First-principles data

| crystal | space group | theory | average volume per atom [Å^3/atom] |
|---|---|---|---|
| orthorhombic RuPd$_4$IrSi$_3$ | Amm2 | N12 | 13.9 |